First-principles data

pristine Ir(111), MoCl5 adsorbed on a full inhibitor layer of (dimethylamino)trimethylsilane (bound by SiMe3(NMe2) → SiC5H14N* + ½ H2; 1.9 per nm²), cell footprint 1.59 nm²
functional: r2SCAN+rVV10
remark: it binds more strongly between the inhibitors; the adsorbed precursor is ionized, so this holds only at about one per cell
d(Cl_ads–Ir_surf), shortest: 3.36 Å
vertical position of the precursor's Mo atom relative to the topmost non-hydrogen atom of the unperturbed layer, positive above: 0.3 Å
sum of the Bader net atomic charges over the adsorbed molecule: -0.87 e